Computed values

monoclinic ZrPtS₄ (Cm); rVV10; lowest q = 0 optical phonon frequency ν_opt (minus sign if imaginary) 68.28 cm^-1
trigonal TiSnPt₃Se₁₀ (P3m1), at 1.5 GPa; r2SCAN+D3(BJ); lowest q = 0 optical phonon frequency ν_opt (minus sign if imaginary) 20.43 cm^-1
VPtGe (P21/m), +4.5% biaxial strain in the (100) plane, other dimensions held; PBEsol; lowest q = 0 optical phonon frequency ν_opt (minus sign if imaginary) 72.14 cm^-1
CaC2N2Se2 (C2/c), +1.2% uniaxial strain along [010]; HSE06; lowest q = 0 optical phonon frequency ν_opt (minus sign if imaginary) 46.44 cm^-1